cubic Ti2CrRu (Fm-3m) by TM => formation enthalpy -0.3 eV per atom
orthorhombic Y4IrSe3 (Cmmm) by TM (remark: doubtful: it includes the strain energy of another functional's geometry) => formation enthalpy -1.6 eV per atom
monoclinic SrV3O8 (P2_1/m) by DFT-r2SCAN => formation enthalpy -2.8 eV per atom
trigonal ordered BaAl1.5In0.5O4 (P3) by DFT-HSE06 => formation enthalpy -2.8 eV per atom
Ba3Sc2ZrO9 (P-3m1) by TM (remark: doubtful: it includes the strain energy of another functional's geometry) => formation enthalpy -3.1 eV per atom
orthorhombic W3VS6Te2 (Imm2) by MACE-MPA-0 (machine-learned potential) (remark: doubtful: it includes the strain energy of another functional's geometry) => formation enthalpy -0.6 eV per atom
La3Rh2NiSn3 (P-62m) by DFT-r2SCAN => formation enthalpy -0.9 eV per atom
triclinic La4Ni3PdO10 (P-1) by DFT-PBEsol (remark: doubtful) => formation enthalpy -2.2 eV per atom
tetragonal Ti2FeIrCo2Al2 (P-4m2) by MS-B86bl => formation enthalpy -0.7 eV per atom
monoclinic Au6In2Sn (C2/m) by DFT-HSE06 => formation enthalpy -0.1 eV per atom
triclinic BaAg2SnTeS2Se (P1) by SevenNet-l3i5 (machine-learned potential) => formation enthalpy -0.7 eV per atom
Sr3Cu2Zn2As4 (P-3m1) by SevenNet-l3i5 (machine-learned potential) => formation enthalpy -0.8 eV per atom
cubic V6GaIr (Pm-3) by MACE-MPA-0 (machine-learned potential) => formation enthalpy -0.4 eV per atom
trigonal TaTi7N4 (P3m1) by DFT-HSE06 => formation enthalpy -1.4 eV per atom
trigonal CGe8Si3 (P3m1) by WC (remark: doubtful: it includes the strain energy of another functional's geometry) => formation enthalpy 0.3 eV per atom
orthorhombic Mg5Cd (Amm2) by DFT-PBEsol => formation enthalpy 0.0 eV per atom
hexagonal SrMg6Zn4 (P-6m2) by r²SCAN+rVV10+SOC => formation enthalpy -0.1 eV per atom
tetragonal caesium hexafluoroaluminate (I4/mmm) by DFT-PBEsol => formation enthalpy -3.1 eV per atom
tetragonal ordered Mo0.5W0.5Si2 (P4/nmm) by revTPSS (remark: doubtful: it includes the strain energy of another functional's geometry) => formation enthalpy -0.6 eV per atom
monoclinic Hf3Ta2N5 (C2/m) by DFT-r2SCAN => formation enthalpy -1.6 eV per atom
MgMnRu4Ga2 (P4/mmm) by DFT (LDA) => formation enthalpy -0.1 eV per atom
Mg2HgCdTe4 (P3m1) by rSCAN (remark: doubtful: it includes the strain energy of another functional's geometry) => formation enthalpy -0.7 eV per atom
Ti3Cu (Pm-3m) by optB88-vdW => formation enthalpy 0.0 eV per atom
orthorhombic TiZr2Ru4Ge2Si2 (Immm) by DFT-r2SCAN => formation enthalpy -0.7 eV per atom